Simulation summary

Q: What does r2SCAN give for the trigonal BaSi2(11-20) surface (P-3m1)?
A: The surface energy is 0.5 J/m2.

Q: What does r2SCAN give for the In5 Ni2 Sc4(001) surface (P2/m) (spin-restricted)?
A: The surface energy is 1.1 J/m2.

Q: What does r2SCAN give for ordered Mg0.25Zn0.75S (P-43m)?
A: The energy of formation is -1.1 eV/atom.

Task: estimate the r2SCAN result for Cu2 Hg1 S2 Se2 Si1 (C2).
Answer: electron-phonon coupling λ with 0.05 holes per atom in r2SCAN 0.253, logarithmic mean energy of the phonons that couple with 0.05 holes per atom in r2SCAN 12.3 meV, superconducting temperature by anisotropic theory with 0.05 holes per atom in r2SCAN 0.0 K and superconducting temperature with 0.05 holes per atom in r2SCAN 0.0 K

Task: estimate the r2SCAN result for Cu2 Mg1 Se3 Si1 Te1 (Cm).
Answer: density 4.85 g/cm³, energy above competing phases 49 meV/atom and cohesive energy 3.56 eV/atom

Q: What does r²SCAN+U give for NaFeO2 (P63/mmc)?
A: The bulk modulus is 127 GPa.

Task: estimate the HSE06+D3 result for Cu3 P1 S4 (Pmn21).
Answer: calculated least direct gap 2.65 eV, density 4.33 g/cm³ and energy above competing phases -119 meV/atom

Task: estimate the G0W0 with the Wannier-Mott model (from r²SCAN) result for O7 Si2 Tl6 (P-3).
Answer: energy of the lowest direct exciton by G0W0 and the Bethe-Salpeter equation 2.69 eV

Q: What does r2SCAN give for C1 Ti1 Zr1 (C2/m)?
A: The ratio of the second-greatest to the greatest of the three principal plasma energies is 0.95, the share of sunlight that a flat surface absorbs is 49 %, the transmittance of daylight through a film 10 nm thick is 36 %, the plasmonic quality −ε1/ε2 at 633 nm is 0.00, the reflectance at 633 nm is 46 % and the contrast of the reflectance between polarisations at 633 nm is 7 points.

Task: estimate the r2SCAN result for ZrGeO4 (I41/a).
Answer: lattice thermal conductivity along a at 300 K by the Boltzmann equation in r2SCAN 15.12 W/(m K), lattice thermal conductivity along b at 300 K by the Boltzmann equation in r2SCAN 15.12 W/(m K), lattice thermal conductivity along c at 300 K by the Boltzmann equation in r2SCAN 9.52 W/(m K), free path beyond which half of the heat is carried at 300 K by the Boltzmann equation in r2SCAN 33.4 nm, mean lattice thermal conductivity with one isotope of each element at 300 K by the Boltzmann equation in r2SCAN 13.55 W/(m K) and share of the heat-carrying phonons' scattering that is by four-phonon collisions at 300 K by the Boltzmann equation in r2SCAN 2.1 %

Task: estimate the r2SCAN result for C1 Ca1 Co1 (P21/c).
Answer: net moment 0.0 μB/atom

Task: estimate the HSE06 result for F5 Na1 Te1 (Pnma).
Answer: calculated least direct gap 6.88 eV and calculated band gap with spin-orbit coupling 6.77 eV